Crystal, Symmetry, System, Functional, Remark, Result
LaRu2SiAs, #107, -1% isotropic strain within the (001) plane, MS-B86bl, -, density of states within about 0.2 eV of the Fermi energy 0.445 states/eV per atom; energy relative to the unstrained structure 3.891 meV atom⁻¹; mean in-plane stress (negative in compression) -3.179 GPa
MgZnGa, P63/mmc, -, HSEsol, -, density of states within about 0.2 eV of the Fermi energy 0.315 states/eV per atom
Y2C, P63/mmc, -, LDA, -, density of states within about 0.2 eV of the Fermi energy 1.034 states/eV per atom
VSiW, #107, -, optB86b-vdW, -, density of states within about 0.2 eV of the Fermi energy 0.847 states/eV per atom; average Fermi velocity 3.540 10⁵ m/s
Ta2Ti2CN3, P3m1, on the lattice of Ta2W2CN3, PBEsol, -, density of states within about 0.2 eV of the Fermi energy 0.587 states/eV per atom; spin polarization near EF 12.08 %; maximum spin magnetic moment on a single atom 0.408 μ_B
MgYScPt2, I-4m2, +1% biaxial strain in the (001) plane, r²SCAN, -, density of states within about 0.2 eV of the Fermi energy 0.687 states/eV per atom; energy relative to the unstrained structure 1.671 meV atom⁻¹; mean in-plane stress (negative in compression) 1.228 GPa
Zr2InN, P63/mmc, -1% biaxial strain in the (11-20) plane, vdW-DF3-opt2, -, density of states within about 0.2 eV of the Fermi energy 0.415 states/eV per atom
Mg2PtSi2, #127, -, r²SCAN+SOC, -, density of states within about 0.2 eV of the Fermi energy 0.229 states/eV per atom
Ta4Ti3, #191, -, HSE06, -, density of states within about 0.2 eV of the Fermi energy 0.932 states/eV per atom
CaCo2SiSb, #107, +1.2% isotropic strain within the (001) plane, LDA, -, density of states within about 0.2 eV of the Fermi energy 0.714 states/eV per atom
Ti6InSn, #187, cell parameters taken from Ti6InGe, LDA, -, density of states within about 0.2 eV of the Fermi energy 0.795 states/eV per atom
Nb2Ga, #189, cell parameters taken from Nb2Si, r²SCAN+SOC, -, density of states within about 0.2 eV of the Fermi energy 0.576 states/eV per atom
kappa-Co3AlC, #221, -, r²SCAN+SOC, -, density of states within about 0.2 eV of the Fermi energy 0.508 states/eV per atom
ZrTiPd, P4/nmm, -1.6% biaxial strain in the (001) plane, optPBE-vdW, -, density of states within about 0.2 eV of the Fermi energy 0.979 states/eV per atom; energy relative to the unstrained structure 2.277 meV atom⁻¹; mean in-plane stress (negative in compression) -0.538 GPa
AgIn2, P4/mmm, -, r²SCAN-L, -, density of states within about 0.2 eV of the Fermi energy 0.364 states/eV per atom
Sc3ZnGa2, P4/mmm, -, optB88-vdW, -, density of states within about 0.2 eV of the Fermi energy 0.600 states/eV per atom
Hf3S2Se2Te2, #156, "ε_biax = -2.25% in the (0001) plane, all other strains zero", rVV10, -, density of states within about 0.2 eV of the Fermi energy 0.255 states/eV per atom; energy relative to the unstrained structure 9.977 meV atom⁻¹; mean in-plane stress (negative in compression) -2.710 GPa
In2AlNAs2, #156, -, HSE06, -, density of states within about 0.2 eV of the Fermi energy 0.059 states/eV per atom
AgCu7, #225, -, WC, -, density of states within about 0.2 eV of the Fermi energy 0.318 states/eV per atom
D03 Mg3Y, -, -, vdW-DF-cx, "doubtful: the k-mesh, or the interpolation on it, may be too coarse", density of states within about 0.2 eV of the Fermi energy 0.466 states/eV per atom; average Fermi velocity 6.341 10⁵ m/s
CaYIr4, #216, "ε_biax = +3% in the (001) plane, all other strains zero", r²SCAN, -, density of states within about 0.2 eV of the Fermi energy 0.889 states/eV per atom; energy relative to the unstrained structure 39.91 meV atom⁻¹; mean in-plane stress (negative in compression) 11.11 GPa
CdCaTe2, P4/mmm, -, vdW-DF3-opt1, -, density of states within about 0.2 eV of the Fermi energy 0.303 states/eV per atom; average Fermi velocity 3.726 10⁵ m/s; VRH shear modulus G 21.75 GPa; aggregate Young's modulus Y (VRH) 56.41 GPa; C11 75.64 GPa; C12 39.61 GPa
HfNi2Ge, P63/mmc, -, r²SCAN, -, density of states within about 0.2 eV of the Fermi energy 0.654 states/eV per atom
ZnPd2Cu, #225, +0.8% isotropic strain within the (110) plane, r²SCAN+SOC, -, density of states within about 0.2 eV of the Fermi energy 0.166 states/eV per atom; average Fermi velocity 9.999 10⁵ m/s; energy relative to the unstrained structure 1.525 meV atom⁻¹; mean in-plane stress (negative in compression) 2.207 GPa